{"formula": "α-cristobalite SiO2(101) with 4.9 single silanols per nm²", "case": "band of the C-H stretch of CH3 bonded to N (mixed with the symmetric C-H stretch of CH3 bonded to N; the lower in wavenumber of 2 such; one mode per cell) at the reacting site after the step Zr-O-H* + Hf(NMe2)4 → Zr-O-Hf(NMe2)3* + HNMe2 (earlier: ZrCl4 binds at O-H and loses Cl as HCl, then H2O replaces the grafted group's Cl with OH, releasing HCl (three times)), 1.6 nm² cell", "xc": "r²SCAN+rVV10", "remark": "the product may have lower forms", "⟨d⟩ of the stretching bonds [Å]": 1.103, "Cartesian interatomic force constant along the bond [eV/Å²]": 26.9, "assigned motion's contribution to the vibrational band [%]": 73}
{"formula": "(110) face of bare copper", "case": "ordered monolayer of the carboxylic acid C13H26O2 (R-COOH → RCOO* + ½ H2, R = dodecyl), surface density 5.58 molecules per nm², 1 in each cell", "xc": "optB88-vdW on rev-vdW-DF2 geometries", "remark": "not checked against measurements; a thicker slab binds a little more weakly", "reaction energy per molecule relative to the uncoated surface and gas-phase molecules (negative = favorable) [eV]": -2.55}
{"formula": "luzonite-type Ga3AlAs4", "case": "potassium substitutional on gallium, atomically ordered alloy", "xc": "r²SCAN", "shortest K–As separation, defect charge 0 [Å]": 2.87, "displacement of K from the lattice site in charge state 0 [Å]": 0.88, "shortest K–As separation, defect charge -1 [Å]": 2.85, "displacement of K from the lattice site in charge state -1 [Å]": 0.96, "shortest K–As separation, defect charge -2 [Å]": 2.89, "displacement of K from the lattice site in charge state -2 [Å]": 0.87}
{"formula": "amorphous In-Ga-Zn oxide (In:Ga:Zn = 1:1:4)", "case": "15 O atoms (those within 4 Å of the defect) at an O vacancy holding one H (charge -1; as H on metal; the missing O was bonded to 1 Ga and 2 Zn; nearest metals Ga at 1.6 Å, Zn at 1.7 Å, Zn at 2.3 Å, Zn at 3.1 Å and Zn at 3.2 Å)", "xc": "r²SCAN", "remark": "not checked against measurements; a learned potential made the glass; metals trap two of the electrons, and in HSE06 such forms are almost never as stable as charge +1; without the cell's charged background, about 0.2 eV higher per unit of positive charge", "mean O 1s ΔBE (initial state, same atoms, defective minus defect-free) [eV]": -0.03}
{"formula": "reaction Ni(tmeda)(C2H5)Cl* + H* → Ni(tmeda)Cl* + C2H6* on Al-terminated Ni2Al3(10-11)", "case": "tmeda: tetramethylethylenediamine", "xc": "RPBE//rev-vdW-DF2", "remark": "this method puts whole depositions too far uphill; a bond is so stretched that an adsorbate may be little more than its pieces; a pose with a barely broken bond is lower", "reaction energy relative to isolated adsorbed species, without coadsorbate interactions [eV]": -1.24}
{"formula": "otherwise clean mixed-dimer GaP(001)-(2×4) surface", "case": "reaction AsH3(g) + CH3* → AsH2* + CH4(g) (exchange with a surface group; the molecule's H atom bonds to the surface group's C atom, and the rest of the molecule stays on the surface) at a surface Ga atom, H* on an P next to the site, 2.36 nm² cell", "xc": "HSE06-D3(BJ)//r²SCAN+rVV10", "remark": "not checked against measurements", "adsorption energy of the reactant before it reacts (negative values mean binding) [eV]": -0.72, "ΔE_rxn from the separated reactants to the separated products [eV]": -0.76, "E(adsorbed products) − E(separated reactants), before desorption [eV]": -0.92, "desorption energy of the gaseous product [eV]": 0.15}
{"formula": "a shorted capacitor of polar (Pca21) Hf0.5Zr0.5O2 (001) between Si-ended CoSi2(001) electrodes", "case": "8 cation planes thick, ordered alloy, fluorite-type CoSi2 strained to fit the film, abrupt single-domain model, polarization counted from cubic fluorite, with 1/2 H added for each outermost cation at its top interface, polarized toward the top interface", "xc": "r²SCAN+rVV10", "remark": "not checked against measurements; the electrode is strained by up to 5.1%", "ratio of the out-of-plane polarization in the middle of the film to that of the bulk [%]": 92}
{"formula": "S diffusion in bulk fcc Ir", "xc": "r²SCAN", "remark": "this method missed its lab check", "Q = E_f + E_m (E_f = 0 if no defect must form) [eV]": 2.72}
{"formula": "aqueous conversion of [Ba(C3H2O4)(H2O)8] (tricapped trigonal prismatic, singlet, ligand bound by 1 carboxyl O) to [Ba(C3H2O4)(H2O)7] (dodecahedral, singlet, ligand bound by 1 carboxyl O)", "case": "balanced by liquid water; ligand, in any protonation state: malonate", "xc": "LC-ωPBE-D3(BJ)/SMD//B3LYP-D4 with no outer waters", "remark": "not checked against measurements", "standard Gibbs energy difference (products − reactants) at 25 °C [kJ/mol]": -20.4}
{"formula": "O diffusion along the coincidence interface of Cu(111) with O-terminated α-quartz SiO2(0001)", "case": "4:1 surface unit cells, twist angle 0°, in-plane strain in SiO2 of 2.8% and 2.8%", "xc": "PBEsol", "remark": "the same calculation in r2SCAN missed its lab check; an idealized interface", "energy of O in the substitutional position above its ground-state configuration there [eV]": 0.06, "energy difference between interstitial O and the most stable state of O there [eV]": 0.00}
{"formula": "gaseous MgH(OH)", "case": "name: hydrido(hydroxo)magnesium", "xc": "binary-encounter-Bethe (BEB) theory on G0W0 levels//ωB97X-D3(BJ)", "remark": "not checked against measurements", "electron energy at the ionization cross section maximum [eV]": 65}
{"formula": "amorphous ternary oxide containing indium and gallium in a mole ratio of 2 to 1", "case": "O atom (bonded to 2 In and 1 Ga at 1.84 to 2.08 Å), non-defective cell, melt-quench realization 6", "xc": "LAK on r²SCAN geometries", "remark": "such values missed their lab check; a learned potential made the glass", "¹⁷O NMR quadrupolar coupling parameter C_Q [MHz]": 4.75}
{"formula": "initially bare tetragonal SrTiO3(001), TiO2-ended, after replacing 5.0 O per nm² by 2 Br each", "case": "reaction O(surface) + Br2(g) → 2 Br(surface) + 1/2 O2(g), 1.21 nm² cell", "xc": "rev-vdW-DF2//r²SCAN+rVV10", "remark": "not checked against measurements; a rebuilt layer, which a real surface needn't reach", "coverage-averaged reaction energy, 0 → this coverage [eV]": 0.26}
{"formula": "amorphous 2:1:3 indium-gallium-zinc oxide", "case": "O atom (bonded to 1 In, 1 Ga and 2 Zn; 3.01 Å from the defect) at an O vacancy holding one H (charge -1; as H on metal; the missing O was bonded to 1 In and 3 Zn; nearest metals In at 1.6 Å, Zn at 2.0 Å, Zn at 2.0 Å, Zn at 2.2 Å and Zn at 3.1 Å)", "xc": "HSE06 on r²SCAN geometries", "remark": "such values missed their lab check; a learned potential made the glass; it may ionize in a larger cell; metals trap two of the electrons, and in HSE06 such forms are almost never as stable as charge +1", "¹⁷O NMR quadrupolar coupling parameter C_Q [MHz]": 2.16}
{"formula": "short-circuited Cr(110)/Hf0.5Zr0.5O2(001)/Cr(110) capacitor with a polar Pca2_1 film", "case": "MFM stack with abrupt interfaces, single-domain ordered-alloy FE of 8 cation layers, BCC chromium strained to the FE lattice, P counted from nonpolar cubic fluorite", "xc": "RPBE on r²SCAN+rVV10 geometries", "remark": "the same calculation in r2SCAN+rVV10 missed its lab check; the electrode is strained by up to 5.4%; includes any change in the interface's bonding", "change in electron barrier height on polarisation reversal (pointing away from the electrode minus towards it) [eV]": -0.30}
{"formula": "FE Hf0.5Zr0.5O2(111) (Pca2_1) between (111)-oriented iridium plates with no voltage across them", "case": "6 cation planes thick, ordered alloy, fcc Ir strained to fit the film, abrupt single-domain model, polarization counted from cubic fluorite, with 1/2 H added for each outermost cation at its top interface, polarized away from the top interface, at the interface that the polarization points toward", "xc": "r²SCAN+rVV10", "remark": "not checked against measurements", "distance between the film's outermost cation plane and the first electrode plane [Å]": 2.77, "buckling of the first electrode layer [Å]": 0.15, "σ_Bader (electrode half next to the interface) [e/nm²]": -1.35, "average net charge on the film's outermost oxygen atoms from Bader analysis [e]": -1.24, "maximum height of the film's O atoms above its outermost cation plane [Å]": 0.79}
{"formula": "reaction Ni(acac)2(g) + 8 H2O2(g) → Ni(s) + 10 CO2(g) + 15 H2(g)", "case": "acac: acetylacetonate", "xc": "ωB97M-V with measured sublimation enthalpies", "remark": "this method missed its lab check", "reaction enthalpy at 298 K [eV]": -21.18}
{"formula": "CF2 adsorbed on hydroxylated α-Al2O3(1-102), with 4.1 terminal OH and 4.1 bridging OH per nm²", "case": "coverage 0.82 per nm², intact", "xc": "r²SCAN+rVV10", "remark": "at best metastable, as a reacted form is lower in r2SCAN+rVV10", "adsorbate net charge from Bader analysis [e]": -0.27, "VL shift upon adsorption [eV]": 0.02}
{"formula": "HCl-modified (3.4 nm⁻²) reconstructed a-Si3N4 surface with NH2 and NH", "case": "recoil ejection of NH3 from the surface, 1.16 nm² cell, 0 K, one simulation of a 4.206 eV kick along the outward normal to the whole NH3 unit, which is anchored by 1 N-Si bond and whose N sits 2.00 Å below the top atom", "xc": "r²SCAN molecular dynamics", "remark": "may be off, as the trajectory didn't conserve energy well; a learned potential made the glass", "force pulling the NH3 fragment back toward the surface at 125.02 fs [eV/Å]": 0.08}
{"formula": "BiSbTe3", "sg": "P2/m, No. 10", "case": "palladium substitutional on bismuth, atomically ordered alloy", "xc": "r²SCAN+rVV10 with HSE06 band edges", "remark": "a further charge may be stable; this method missed its lab check", "most positive stable charge [e]": 0.00}
{"formula": "wurtzite GaN", "case": "complex of fluorine at an interstitial site and a silicon substitutional on gallium, charge 0, Cs symmetry, local vibrational mode: the 6th highest of 10 found about its light atoms, shared by the defect's F and Si, in a phonon gap", "xc": "r²SCAN", "remark": "further local modes may be missing", "kinetic energy distribution (KED) fraction for one gallium atom 2.02 Å from the defect's fluorine": 0.03, "kinetic energy distribution (KED) fraction for one gallium atom 2.01 Å from the defect's fluorine": 0.02, "tilt of the defect F atom's oscillation direction away from the c-axis [degrees]": 55}
{"formula": "amorphous In-Ga oxide (In:Ga = 1:2)", "case": "O atom (bonded to 2 In and 1 Ga; 2.88 Å from the defect) at an O vacancy holding one H (charge +1; as H on metal; the missing O was bonded to 2 In and 2 Ga; nearest metals Ga at 1.9 Å, In at 2.1 Å, In at 2.3 Å, Ga at 2.5 Å and Ga at 3.7 Å)", "xc": "r²SCAN", "remark": "not checked against measurements; a learned potential made the glass; the structure isn't a minimum in HSE06; without the cell's charged background, about 0.2 eV higher per unit of positive charge; with the core hole its sign may differ", "initial-state O 1s core-level shift (CLS) from the mean O binding energy in the defect-free film [eV]": 0.47, "change in the atom's initial-state O 1s binding energy on introducing the defect [eV]": 0.12}
{"formula": "4H-SiC", "case": "complex of a vanadium substitutional on silicon and a magnesium substitutional on silicon, 4H polytype, charge -2, C1 symmetry, local vibrational mode: the 3rd highest of 4, mostly of atoms other than the defect's Mg, in a phonon gap", "xc": "HSE06 at r²SCAN's lattice", "remark": "its lab check passed, but had no case like this", "harmonic frequency [1/cm]": 700}
{"formula": "amorphous LaAlO3", "case": "reaction Al-O + NH3 → Al-NH2 + H-O of one molecule with one Al-O bond, at one 1.78 Å bond picked for a low transition state, with the attacked Al bonded to 4 O, and the leaving O to 2 Al and 2 La at angles of 99°, 109° and 136° to the bond", "xc": "transition-state theory on r²SCAN+rVV10", "remark": "not checked against measurements; a learned potential made the glass; other bonds change too; may be several orders of magnitude too high; the search is unsure in glasses with a metal; includes a lasting rearrangement of the glass; no tunnelling or back reaction", "log10 of the reaction rate per bond in s⁻¹ at 25 °C, in equilibrium with the gas at 1 bar": -2.8}
{"formula": "an N vacancy near the interface of amorphous Al2O3 on amorphous Si3N4", "case": "5.2 Å into the amorphous Si3N4 from interface 2, at a site bonded to 3 Si, Fermi level at the VBM of amorphous Si3N4, against N2 molecules", "xc": "r²SCAN", "remark": "one site in one model; the defect moves or rebonds away from this site; its rebonding leaves an atom further out short of a bond; not converged with the cell's size; not checked against measurements", "defect formation energy in charge state +3 [eV]": -1.08}
{"formula": "ScAl", "sg": "Pm-3m, No. 221", "case": "sulfur diffusing interstitially", "xc": "PBEsol on rescaled r²SCAN geometries", "remark": "not checked against measurements; the whole cell distorts at a saddle, so it may depend much on the cell's size", "classical energy barrier to three-dimensional migration (no ZPE) [eV]": 0.98, "activation energy for three-dimensional migration including r2SCAN zero-point energy [eV]": 0.96}
{"formula": "gas-phase dissociation NbF5(NCMe)⁻ (in loosely held pieces) → NbF4(NCMe) + F⁻", "case": "NCMe: acetonitrile", "xc": "ωB97M-V//ωB97X-D3(BJ)", "remark": "not checked against measurements; the ion may have a lower form", "dissociation energy D_0 [eV]": 3.52}
{"formula": "an O vacancy in amorphous In-Ga-Zn oxide (In:Ga:Zn = 3:2:1)", "xc": "HSE06 (relaxed in HSE06)", "remark": "a learned potential made the glass; not checked against measurements; the RPA puts such levels lower in energy; some of its traps are shallow in r2SCAN, and may ionise in a larger cell; at some sites another trap is over 1 eV lower", "σ of ε(+2/0) over sites, after any downhill hop at each charge [eV]": 0.25}
{"formula": "amorphous SnO2", "case": "reaction Sn-O + NH3 → Sn-NH2 + H-O of one molecule with one Sn-O bond, at one 2.07 Å bond picked as typical, with the attacked Sn bonded to 5 O, and the leaving O to 3 Sn at angles of 113° and 128° to the bond", "xc": "r²SCAN+rVV10", "remark": "not checked against measurements; a learned potential made the glass; other bonds change too; the search is unsure in glasses with a metal; includes a lasting rearrangement of the glass", "initial-state energy (molecule next to the bond) referenced to the free gas and the bare glass [eV]": 1.67}
{"formula": "clean AlN(10-10) surface", "case": "surface Al atom (bonded to 3 N, and to As of the adsorbate; level with the adsorbate-free surface's top heavy atom; one of 2 alike) beside reacted AsH3 (split into AsH2 (on Al) and H (on N)), surface coverage 1.08 nm⁻²", "xc": "HSE06 ΔSCF on r²SCAN+rVV10 geometries", "remark": "its lab check passed, but had no case like this; other products may be lower", "Al 2p3/2 CLS relative to the substrate component [eV]": 0.26}
{"formula": "dissociation of Al(Me-amd)I2* to Al(Me-amd)I* and I* on Al/Ir-terminated IrAl(110)", "case": "Me-amd: N,N'-dimethylacetamidinate", "xc": "rev-vdW-DF2", "remark": "this method missed its lab check; an adsorbate has partly split; the barrier may be too low, as DFT didn't follow the whole path", "forward barrier E_a,fwd, referenced to the adsorbed reactant [eV]": 0.07}
{"formula": "surface reaction SiH2I2* → SiH2I* + I* on CoSi (100), Co/Si-terminated, carrying 5.1 I per nm² beforehand", "case": "surface cell area 1.17 nm²", "xc": "harmonic transition-state theory on RPBE//rev-vdW-DF2", "remark": "the layer rearranges into a higher form than its reference, and a lower one may exist; the search may have missed a lower arrangement of the layer; only an estimate, as no saddle converged", "log10 of the reverse rate coefficient in s⁻¹ per surface site at 300 °C, for unit coverages of the reacting species": 9.1}